Calculated properties

Cr2IrSe5 [P2_1/m]
functional: r2SCAN+rVV10
formation energy per atom: -0.66 eV per atom